SrCu6As4 in I4/mmm by DFT (r2SCAN) → theoretical density 6.94 g/cc, formation energy ΔEcp relative to the most competing phases 21 meV atom⁻¹, E_coh 3.59 eV per atom, total DOS at the Fermi energy 0.32 per eV per atom
Na2TlBi in Pmmn by r2SCAN+rVV10 → theoretical density 6.93 g/cc, formation energy ΔEcp relative to the most competing phases -28 meV atom⁻¹, E_coh 2.16 eV per atom
alpha-germanium(II) telluride by r2SCAN+rVV10 → theoretical density 6.12 g/cc, formation energy ΔEcp relative to the most competing phases 24 meV atom⁻¹, E_coh 3.33 eV per atom [experiment: density 6.19 g/cm³ (rhombohedral), cohesive energy 589 kJ/mol (heats of formation)]
Ta5Ge3 in I4/mcm by DFT (r2SCAN) → theoretical density 14.15 g/cc, formation energy ΔEcp relative to the most competing phases 21 meV atom⁻¹, E_coh 6.82 eV per atom, total DOS at the Fermi energy 0.41 per eV per atom
TiMn2 in P63/mmc by DFT (r2SCAN) → theoretical density 6.16 g/cc, formation energy ΔEcp relative to the most competing phases -46 meV atom⁻¹, E_coh 3.85 eV per atom, total DOS at the Fermi energy 0.56 per eV per atom
CuRhTe4 in P2_1/c by r2SCAN0 → theoretical density 8.00 g/cc, formation energy ΔEcp relative to the most competing phases -1 meV atom⁻¹
FePd6Bi in Fm-3m by DFT (r2SCAN) → theoretical density 11.87 g/cc, formation energy ΔEcp relative to the most competing phases 41 meV atom⁻¹, E_coh 4.10 eV per atom, total DOS at the Fermi energy 0.18 per eV per atom
Dy4NiAl in F-43m by DFT (r2SCAN) → theoretical density 8.31 g/cc, formation energy ΔEcp relative to the most competing phases -17 meV atom⁻¹, total DOS at the Fermi energy 0.92 per eV per atom